DFT results

We ran r2SCAN on Ba₃B₂ (space group I4/mmm) (remark: the magnetic order is undecided) and found that its net moment is 0.12 μB/atom.